First-principles data

1. tetragonal MgScHfFe (space group P4mm), (110) slab, t_film = 8.6 Å: mTASK WF 3.37 eV
2. orthorhombic PuAl4 (space group Imma), (100) slab, t_film = 4.4 Å: DFT (PBEsol) (remark: not the ground state) WF 3.66 eV
3. tetragonal BaIn4Bi2 (space group P4_2/mnm), (001) slab, t_film = 8.0 Å: DFT (r2SCAN) WF 3.51 eV
4. tetragonal Ta8Nb (space group I4/mmm), (110) slab, t_film = 7.0 Å: mBEEF WF 4.83 eV
5. Si7C (space group I-42m), (100) surface, 5.2 Å film: DFT (PBEsol) WF 4.76 eV
6. Co3PdNi2 (space group P4/mmm), (101) surface, 7.3 Å film: DFT (PBEsol) WF 4.69 eV
7. orthorhombic MgLa2 (space group Cmcm), (001) slab, t_film = 14.3 Å: PBEsol+D3(BJ) (remark: doubtful: the cells may differ in a second way, such as a distortion that only some of them made, so their differences needn't come from the stated change) WF 3.10 eV
8. orthorhombic V3C2 (space group Cmcm), (010) slab, t_film = 13.9 Å: hybrid DFT (HSE06) WF 4.71 eV
9. LaPdGaAl (space group R3m), (11-20) surface, 6.4 Å film: BLYP WF 3.13 eV
10. tetragonal Co2AlSi (space group P4/mmm), (110) slab, t_film = 3.8 Å: hybrid DFT (HSE06) (remark: doubtful) WF 4.31 eV
11. Pd6Ag2B (space group Fm-3m), (111) surface, 9.3 Å film: hybrid DFT (HSE06) WF 4.75 eV
12. Ta3Mo3S5NSe6, two-dimensional structure, closely spaced dopants: DFT (PBEsol) (remark: doubtful) WF 5.81 eV
13. Ta3NbC2N2 (space group P-6m2), (11-20) surface, 4.5 Å film: hybrid DFT (HSE06) WF 4.03 eV
14. trigonal RhPd (space group P-3m1), (10-11) slab, t_film = 9.1 Å: r2SCAN+SOC WF 4.83 eV
15. tetragonal VO (space group P4/nmm), (001) slab, t_film = 4.5 Å: LDA+SOC (remark: doubtful) WF 4.16 eV
16. rhombohedral V4Mo3 (space group R-3m), (0001) slab, t_film = 18.6 Å: r2SCAN+SOC WF 3.87 eV